formula  space group  case  theory  remark  result
Cd2SeTe  R-3m  +1.2% uniaxial strain along [0001]  revPBE+D3(BJ)  -  electronic DOS in a window of about ±0.2 eV centered on the Fermi energy 0.285 states/eV per atom; mean magnitude of the group velocity on the Fermi surface 4.782 10⁵ m/s; total energy per atom referenced to zero strain 0.625 meV/atom; uniaxial stress σ (positive in tension) 0.717 GPa
GaIn2Te2Se  Immm  -  r2SCAN+D4  -  electronic DOS in a window of about ±0.2 eV centered on the Fermi energy 0.344 states/eV per atom
titanium molybdenum selenide (TiMoSe4)  P-6m2  [0001] axis strained uniaxially by -1%  PBE+rVV10L  doubtful  electronic DOS in a window of about ±0.2 eV centered on the Fermi energy 0.240 states/eV per atom
ZrHfAs3Se  P4mm  +2% isotropic strain within the (110) plane  r2SCAN meta-GGA  -  electronic DOS in a window of about ±0.2 eV centered on the Fermi energy 0.173 states/eV per atom